{"compound": "trigonal YOF", "system": "P_Y center", "method": "r²SCAN with HSE06 band edges", "remark": "such peaks were too low in GaN", "PL peak position for radiative hole capture by the -2 charge state [eV]": 3.69}
{"compound": "cubic perovskite TiSrO3", "system": "Au_i center", "method": "r²SCAN with HSE06 band edges", "remark": "a lower state may be missing; such peaks were too low in GaN", "PL peak position for radiative hole capture by the +1 charge state [eV]": 0.70}
{"compound": "ordered In0.25Al0.75As", "space_group": "P-43m", "system": "Pd_In center, ordered alloy", "method": "r²SCAN with HSE06 band edges", "remark": "such peaks were too low in GaN", "luminescence peak if a centre of charge 0 captures an electron radiatively [eV]": 1.03}
{"compound": "zinc-blende AlP", "space_group": "F-43m", "system": "Nb on Al's site", "method": "r²SCAN with HSE06 band edges", "remark": "such peaks were too low in GaN", "luminescence peak if a centre of charge +1 captures an electron radiatively [eV]": 1.01}
{"compound": "zinc-blende GaP", "space_group": "F-43m", "system": "Ir on Ga's site", "method": "r²SCAN with HSE06 band edges", "remark": "such peaks were too low in GaN", "PL peak position for radiative hole capture by the -1 charge state [eV]": 1.21}
{"compound": "ZrSiO4", "space_group": "I4_1/amd", "system": "Ta_Zr center", "method": "r²SCAN with HSE06 band edges", "remark": "such peaks were too low in GaN; this method missed its lab check on levels", "PL peak position for radiative hole capture by the 0 charge state [eV]": 3.93}
{"compound": "ferroelectric LiNbO3", "space_group": "R3c", "system": "Re on Nb's site", "method": "r²SCAN with HSE06 band edges", "remark": "a charge may not be stable; such peaks were too low in GaN", "PL peak position for radiative hole capture by the +1 charge state [eV]": 2.14}
{"compound": "monoclinic As2Se3", "system": "Co_As center, 4e position, CN = 3 (Se), average neighbour distance 2.42 Å", "method": "r²SCAN+rVV10 with HSE06 band edges", "remark": "such peaks were too low in GaN; this method missed its lab check on levels", "luminescence peak if a centre of charge 0 captures an electron radiatively [eV]": 1.07}
{"compound": "ordered In0.5Al0.5P", "space_group": "P-4m2", "system": "Re_In center", "method": "r²SCAN with HSE06 band edges", "remark": "such peaks were too low in GaN", "luminescence peak if a centre of charge +1 captures an electron radiatively [eV]": 1.30}
{"compound": "sinoite (Si2ON2)", "system": "P_Si center", "method": "r²SCAN with HSE06 band edges", "remark": "an unsure finite-size correction; such peaks were too low in GaN; this method missed its lab check on levels", "PL peak position for radiative hole capture by the -3 charge state [eV]": 4.17}
{"compound": "Pb2ZrTiO6", "space_group": "R3m", "system": "Er on Pb's site, on the 3a site with 9 O neighbours at a mean 2.77 Å", "method": "r²SCAN with HSE06 band edges + a polaron self-interaction correction", "remark": "such peaks were too low in GaN; this method missed its lab check on levels", "PL peak position for radiative hole capture by the 0 charge state [eV]": 2.57}
{"compound": "ordered In0.25Al0.75P", "space_group": "P-43m", "system": "Sb_Al center, ordered alloy", "method": "r²SCAN with HSE06 band edges", "remark": "such peaks were too low in GaN", "luminescence peak if a centre of charge +2 captures an electron radiatively [eV]": 1.06}